Computed values

1. SrMgGa3 [I-4m2]: r2SCAN meta-GGA plasma frequency 4.54 eV, rms Fermi velocity 8.47 ×10⁵ m/s, resistivity times mean free path 20.9 ×10⁻¹⁶ Ω m², lowest plasma frequency 3.53 eV, highest plasma frequency 4.97 eV, resistivity times mean free path along best axis 17.8 ×10⁻¹⁶ Ω m²
2. barium calcium sulfide Ba$_{3}$CaS$_{4}$ [Cmmm]: r²SCAN+rVV10 shifted to the HSE06 gap refractive index at long wavelengths 2.12, electronic permittivity 4.49, refractive index at 589 nm 2.22, birefringence at long wavelengths 0.003, birefringence at 589 nm 0.005, Abbe number 14